Simulation summary

crystal & symmetry & system & method & remark & result & measured \\
\hline
stishovite (SiO2) & P42/mnm & (110) surface, 11.9 Å film & DFT-PBEsol & - & CBM depth below vacuum 4.2 eV & SiO2 (phase not stated): electron affinity 0.9 eV \\
Fe & Fm-3m & (110) surface, 8.4 Å film & DFT-PBEsol & doubtful & density of states N(E) averaged over approximately E_F ± 0.2 eV 2.008 states/eV per atom & - \\
Janus SnSSe & P3m1, no. 156 & 2D form, 1L nanosheet & HSEsol & - & calculated direct band gap 2.088 eV & - \\
(111)-oriented ZrCs2I6 surface & Fm-3m, no. 225 & 20.0 Å thick layer & PET-OMat-S (machine-learned potential) & - & specific surface energy 0.0 J/m^2 & - \\
zinc-blende CdTe & - & bismuth on the tellurium site, 1/16 substitution & DFT-HSE06 & doubtful & total spin magnetic moment of the cell 1 Bohr magnetons & - \\
Ti2HfVO8 & Pm & - & revTPSS & - & maximum spin magnetic moment on a single atom 0.906 Bohr magnetons & - \\
(110)-oriented CoCs3F6 surface & Fm-3m, no. 225 & 6.8 Å thick layer & DFT-r2SCAN & not the ground state & maximum spin magnetic moment on a single atom 3.067 Bohr magnetons & - \\
(101)-oriented Bi2O2Se surface & I4/mmm, no. 139 & 11.0 Å thick layer & DFT (LDA) & - & specific surface energy 0.6 J/m^2 & - \\
(010)-oriented NiPtGe2 surface & P2_1/m, no. 11 & 7.2 Å thick layer & DFT-PBEsol & - & ⟨d_NN⟩ 2.365 Å; geometric slab thickness excluding atomic radii 5.520 Å; shortest interatomic distance 2.305 Å & - \\
(11-20)-oriented Zn2SeTe surface & P3m1, no. 156 & 6.2 Å thick layer & HSEsol & - & calculated bandgap energy 2.9 eV & bulk ZnSe0.5Te0.5 (alloy, F-43m): band gap 2.3 eV \\
(001)-oriented AlGaInN3 surface & P2_1, no. 4 & 4.9 Å thick layer & DFT (LDA) & - & specific surface energy 2.3 J/m^2 & - \\
TaSiAs & P4/nmm, no. 129 & niobium on the tantalum site, 1/8 substitution & DFT-r2SCAN & - & unit-cell parameter a 3.504 Å; c-axis lattice parameter 7.877 Å; average distance from the dopant site to its 9 nearest neighbors 2.695 Å; atomic volume change ΔΩ/Ω_0 0.057 % & - \\
(11-20)-oriented SnHgN2 surface & R3m, no. 160 & 3.6 Å thick layer & DFT-PBE & - & calculated bandgap energy 0.9 eV & - \\
(11-20)-oriented SnSi5 surface & P3m1, no. 156 & film thickness: 4.0 Å, termination: H & DFT-r2SCAN & - & CBM depth below vacuum 2.9 eV & - \\
W4SSe7 & Cm, no. 8 & 2D form, 1L nanosheet & HSE06@PBE & - & calculated direct band gap 2.046 eV & - \\
Pt3Se4S2 & - & sheet & revPBE & - & CBM depth below vacuum 4.2 eV & - \\